surface reaction cyclo[CCHCHCH(O)CHCH](ads) → cyclo[CCCHCH(O)CHCH](ads) + H(ads) on Ru(10-15); r2SCAN+rVV10//rev-vdW-DF2 (remark: not checked against measurements); reaction energy at infinite separation of the adsorbed species -0.14 eV
superlattice built from repeated rutile TiO2/SiO2 (101) bilayers, alternating 1 and 1 cation planes, zero stress, space group P21; r2SCAN+rVV10 (remark: not checked against measurements); effective number of nearest neighbors around Si 5.9; max. Si displacement from ideal site 0.05 Å; max. O displacement from ideal site 0.16 Å
amorphous oxide with a metal composition of In:Ga:Zn = 1:2:1, O vacancy (charge +1; the missing O was bonded to 1 In, 2 Ga and 1 Zn; nearest metals Ga at 1.9 Å, Zn at 2.0 Å, In at 2.3 Å, Ga at 2.5 Å and Ga at 3.1 Å); HSE06 on r2SCAN geometries (remark: not checked against measurements; a learned potential made the glass; this form is never the stable one in HSE06); root-mean-square width of the entire electron spin resonance spectrum arising from indium, gallium and hydrogen hyperfine interactions 58.5 mT; second-moment width √M2 of the full In, Ga and H ESR hyperfine envelope omitting the nucleus with the largest share of M2 33.6 mT; spin participation number divided by the number of atoms in the cell (N ≈ 170) 0.059
O vacancy that has trapped two H in amorphous In–Zn oxide of composition In:Zn = 1:1, site-averaged, EF at the CBM, relative to ½O2 and ½H2; r2SCAN meta-GGA (remark: a learned potential made the glass; not checked against measurements); E_form, charge state +2 1.60 eV; E_form, charge state 0 4.07 eV
wurtzite aluminum nitride [P63mc, #186], C_{N}–V_{N} complex, q = +1, S = 1/2, approximate Cs symmetry; PBEsol on HSE06 geometries; total spin-up minus spin-down population of the Al atoms 0.63 electrons; total spin-up minus spin-down population of the C atoms 0.12 electrons; total spin-up minus spin-down population of the N atoms 0.25 electrons
gas-phase reaction ZnMe(NHiPr) → ZnMe + NHiPr; a collision-limit estimate on r2SCAN-D4//PBE0-D3(BJ) (remark: not checked against measurements); log10 of an upper bound on the high-pressure rate constant in s⁻¹ at 200 °C -15.9; log10 of an upper bound on the high-pressure rate constant in s⁻¹ at 300 °C -9.9; log10 of an upper bound on the high-pressure rate constant in s⁻¹ at 400 °C -5.7
a-HfO2 with a surface OH coverage of 6.7 per nm², reaction WF6 → WF5* + F*, in-plane cell area 1.19 nm²; optB88-vdW//r2SCAN+rVV10 (remark: r2SCAN+rVV10 missed its lab check on barriers; a higher saddle may lie on the way; includes a rearrangement of the surface; one patch of a glass that a learned potential made; other bonds change too); activation barrier from the adsorbed state 0.70 eV
RhPb [P6/mmm, #191], crystal structure from r2SCAN; r2SCAN meta-GGA; ballistic conductance per unit area across the (0001) plane 0.837 ×10¹⁵ S/m²; ballistic conductance per unit area across the (10-10) plane 0.238 ×10¹⁵ S/m²; ballistic conductance per unit area across the (11-20) plane 0.242 ×10¹⁵ S/m²; ballistic conductance per unit area across the (10-11) plane 0.636 ×10¹⁵ S/m²
Al(111) substrate with a pseudomorphic Ti coating, 2 ML; r2SCAN+rVV10; work function 4.17 eV; nearest-neighbor distance from the first layer to substrate Al 2.83 Å; layer-resolved Hirshfeld spin moment per atom of the top layer, absolute value 1.31 Bohr magnetons; d-band center of the top layer relative to the Fermi level 1.24 eV
gaseous CH3NCO, 10 Pa in 100 Pa N2; unimolecular rate theory on r2SCAN-D4//PBE0-D3(BJ) (remark: the same calculation in ωB97M-V missed its lab check on main-group rates; faster routes may be missing; the fastest channel needs a change of spin, so may be far slower); upper-limit log10 k_tot (k_tot in s⁻¹), single-step unimolecular dissociation, all channels, 100 °C -29.3; upper-limit log10 k_tot (k_tot in s⁻¹), single-step unimolecular dissociation, all channels, 200 °C -19.9; upper-limit log10 k_tot (k_tot in s⁻¹), single-step unimolecular dissociation, all channels, 300 °C -13.8; upper-limit log10 k_tot (k_tot in s⁻¹), single-step unimolecular dissociation, all channels, 400 °C -9.6; conservative (lower-bound) decomposition temperature, total one-step unimolecular rate of 0.01 s⁻¹ 730 °C
3C-silicon carbide, point defect Fe_{C}, uncharged, Fe shifted off its lattice site, akin to an interstitial next to a vacancy, 1E20 defects per cm³; PBEsol (partly with r2SCAN force constants) + T-matrix and Boltzmann transport (remark: the same calculation in r2SCAN missed its lab check; may not be converged in the phonon mesh; from a small supercell, whose images affect the defect strongly; rough, as a distortion around the defect is nearly unstable); κL (300 K, defect mass perturbation only) 258 W/mK; κL (300 K, defect IFC perturbation only) 176 W/mK
an isolated pair of neutral Ti and Nb atoms, lowest electronic state found, head-on collision, by centre-of-mass energy; scalar-relativistic LDA (remark: not checked against measurements); minimum approach distance at an energy of 1000 eV 0.575 Å; minimum approach distance at an energy of 3000 eV 0.3957 Å
a-Al2O3 with a surface OH coverage of 7.2 per nm², reaction O-H* + Ru(cymene)(chd) → O-Ru(chd)(cymene·H)* (Ru(cymene)(chd) = (1,3-cyclohexadiene)(p-cymene)ruthenium), in-plane cell area 1.11 nm²; ωB97M-V//r2SCAN+rVV10 (remark: r2SCAN+rVV10 missed its lab check on barriers; a lower path may exist; an approximate top, which may be no true saddle; crowded by its periodic images; includes a surface proton's move; one patch of a glass that a learned potential made; the slab has a lower form); activation barrier from the adsorbed state 2.32 eV
scandium–niobium neutral-atom pair in isolation, lowest electronic state found, head-on collision, vs. center-of-mass energy; scalar-relativistic CCSD(T) (remark: not checked against measurements); minimum approach distance at an energy of 1000 eV 0.572 Å
zirconium nitride (ZrN) [Fm-3m, #225], vacancy-mediated migration of Si, substitutional on the Zr site, paired with V_Zr; PBEsol on r2SCAN geometries (remark: the same calculation in r2SCAN missed its lab check); activation energy for diffusion with a frozen-in vacancy concentration 3.81 eV
zinc blende aluminum phosphide, point defect Co_{i}; r2SCAN meta-GGA; dNN(Co–P) at q = +2 2.35 Å; dNN(Co–Al) at q = +1 2.47 Å; dNN(Co–P) at q = 0 2.34 Å